Simulation summary

Crystal	Symmetry	Case	Theory	Remark	Result
WMoN2	P3m1	-	PET-OMAD-S (machine-learned potential)	-	volume 11.5 Å³ per atom
NbLuO4(001)	#13	film thickness 5.2 Å	MACE-MPA-0 (machine-learned potential)	-	specific surface energy 0.83 J m⁻²
half-Heusler PdYSb	-	neutral Pd self-interstitial, 24-atom cell, chemical potentials of the pure elements	rVV10	doubtful: it includes the strain energy of another functional's geometry	ΔEf 0.50 eV
Ga2InAsP2	#9	-	AM05	doubtful: it includes the strain energy of another functional's geometry	formation energy from the elements -0.31 eV per atom